Formula  Space group  Case  Functional  Remark  Result
Cr2Cl3Br3  -  free-standing 2D crystal  hybrid DFT (HSE06)  doubtful  ionization potential 7.61 eV
Mg4I3Br5  Cm  -  r²SCAN+rVV10  doubtful: it includes the strain energy of another functional's geometry  MgBr2–MgI2 mixing energy (P-3m1 endmembers as reference) 14.15 meV per atom
L1₀-ordered AgAu  -  -  MACE-MPA-0 (machine-learned potential)  -  mixing energy relative to Au and Ag in the Fm-3m structure -56.11 meV per atom
LuIn3(111) surface  Pm-3m, No. 221  thickness t = 10.4 Å  DFT (LDA)  doubtful: it includes the strain energy of another functional's geometry  surface formation energy 0.93 J m⁻²
Ge  P43212  (001) surface, 8.9 Å film, hydrogen-capped  DFT (LDA)  -  theoretical electronic band gap 1.30 eV
Ga2NAs(11-20) surface  P3m1, No. 156  thickness t = 7.1 Å  PW91  -  ionization potential 4.93 eV
PtPdSi  P-62m  -  DFT (PBEsol)  -  D(E) averaged from about 0.4 eV below to about 0.4 eV above E_F 0.184 states/eV per atom
TaIrTe4  Pmn21  sheet, 2 layers  PET-MAD-S 1.6+D3(BJ) (machine-learned potential)  -  cleavage energy 0.45 J m⁻²
WMoSSe3  Cm, No. 8  phosphorus atom occupying a sulfur lattice site (P(S)) (next to 1 Mo and 2 W), site fraction 1/4  DFT (LDA)  doubtful: it includes the strain energy of another functional's geometry  ΔE_sub 1.71 eV
LaNiSi2  Cmcm  (001) surface, 8.2 Å film  DFT (PBEsol)  -  surface formation energy 1.50 J m⁻²
PtPdGeSi(100) surface  Pmn21, No. 31  thickness t = 3.6 Å  MACE-MPA-0 (machine-learned potential)  -  surface formation energy 0.89 J m⁻²
MgGeSSe  R3m  -  HSE06@PBE  -  theoretical largest E_g near the Fermi energy 1.485 eV; theoretical energy of the lowest unoccupied state relative to the highest occupied state 1.485 eV